Calculated properties

## AgTi2VSe6 (P-31m, #162)
r²SCAN+rVV10 results
total magnetic moment per atom: 0.00 μB per atom

## VB (Fm-3m, #225)
DFT-PBE results
total magnetic moment per atom: 0.00 μB per atom

## AgCuF5 (C2/c, #15)
DFT-r2SCAN results
total magnetic moment per atom: 0.00 μB per atom

## CrRhTeO6 (P42nm)
r²SCAN+U results
total magnetic moment per atom: 0.00 μB per atom

## Cs4Hf3Se14 (C2/c)
r²SCAN+rVV10 results
total magnetic moment per atom: 0.00 μB per atom

## LiSiB3 (R-3m)
DFT-PBE results
total magnetic moment per atom: 0.00 μB per atom

## TiNiCuIn (F-43m)
DFT-r2SCAN results
total magnetic moment per atom: 0.00 μB per atom

## Ti5FeSb2 (I4/mcm)
DFT-r2SCAN results
remark: the magnetic order is undecided
total magnetic moment per atom: 0.31 μB per atom

## PbO (R3m, #160)
r²SCAN+rVV10 results
total magnetic moment per atom: 0.00 μB per atom

## NaNiRuB2 (F222, #22)
DFT-PBE results
total magnetic moment per atom: 0.00 μB per atom

## LaRu2B2 (Fddd, #70)
DFT-r2SCAN results
total magnetic moment per atom: 0.00 μB per atom

## Cs3BiTe4 (Cmc2_1, #36)
DFT-PBE results
total magnetic moment per atom: 0.00 μB per atom